With r2SCANh, we obtain for Sn3GeO6 in R3 a strong-absorption onset (α = 10 μm⁻¹) of 3.910 eV, a reflectance (589 nm) of 12.79 %, an index of refraction at 589 nm of 2.113, an extinction coefficient k at 589 nm of 0.000, an index of refraction at 193 nm of 1.832 and an extinction coefficient k at 193 nm of 0.820.